Calculated properties

- *RuO$_{4}$ → *RuO$_{3}$ + *O on the Al/Ru-terminated RuAl(110) facet: rev-vdW-DF2 (remark: it probably has a faster way to split; further bonds break past the saddle) ruthenium-oxygen distance in the activated complex (bond being broken) 2.59 Å, modulus of the imaginary harmonic frequency of the transition structure on a rigid slab 192 cm^-1, net Bader charge on the adsorbate in the activated complex -5.01 e, change in forward activation energy on including zero-point energy -0.03 eV